Calculated properties

- Zr4TiNb3Ge4 (I-42m): r²SCAN+SOC N(E) within ~0.4 eV of E_F 0.515 states/eV per atom
- Rh2GaGe (Fm-3m), fixed Co2GaGe cell: DFT (r2SCAN) softest optical mode frequency at q = 0 (negative if unstable) 207.9 1/cm
- Zr3Ir2In3 (P-62m): DFT-PBEsol cell volume per atom 19.7 Å³/atom
- Al2CoRh3Ni2 (Fmmm): N12 N(E) within ~0.4 eV of E_F 1.005 states/eV per atom, spin polarization near the Fermi level -21.10 %, largest local magnetic moment (spin contribution) 1.212 Bohr magnetons
- LaPd5P (P4/mmm): hybrid DFT (HSE06) N(E) within ~0.2 eV of E_F 0.371 states/eV per atom, polycrystalline shear modulus in the Voigt-Reuss-Hill approximation 27.62 GPa, Young's modulus E in the Hill approximation 77.57 GPa, elastic stiffness coefficient c11 182.9 GPa, elastic stiffness coefficient c12 138.6 GPa, elastic stiffness coefficient c13 92.68 GPa
- W3NbC2Si2 (P3m1): DFT-PBEsol cell volume per atom 12.9 Å³/atom
- BiGaO3 (Cm), (001) biaxial strain, ε = +2%: hybrid DFT (HSE06) lattice constant a 5.369 Å, lattice parameter b 5.336 Å, lattice constant c 4.715 Å, volumetric mass density 8.049 g/cc, ⟨d_NN⟩ 1.949 Å, minimum first-shell coordination distance d_min of Ga 1.825 Å
- Fr2PIBr4 (I4mm): DFT (r2SCAN) cell volume per atom 42.8 Å³/atom
- ZrGaAl (Pmma): r²SCAN+SOC E_f -0.52 eV/atom
- YSc2Cu3O6 (C2/m): DFT (r2SCAN) maximum zone-centre phonon frequency ω_max of the modelled cell 694.7 1/cm, ΔH_mix relative to ScCuO2 (R-3m) and YCuO2 (R-3m) 12.48 meV atom⁻¹
- Ca3BPO3 (P6_3/mmc): MACE-MPA-0+D3(BJ) (machine-learned potential) (remark: without LO-TO splitting) highest Γ-point phonon frequency 1282 1/cm
- AuGeAs (R3m): MS2 CBM effective mass 0.16 m₀
- K2NiF4-type dibarium stannate, (001) biaxial strain, ε = +1.6%: PET-OMat-S (machine-learned potential) elastic strain energy 4.384 meV atom⁻¹, mean in-plane stress σ_∥ (positive = tensile) 2.502 GPa
- Pd5Pt (Cmmm): DFT-PBEsol incompressibility 219 GPa
- Mg3BAsO3 (P6_3/mmc): DFT-PBEsol CBM effective mass 0.10 m₀
- Cd2ZnSeTe2 (I-4m2): Stillinger-Weber (force field) cell volume per atom 29.9 Å³/atom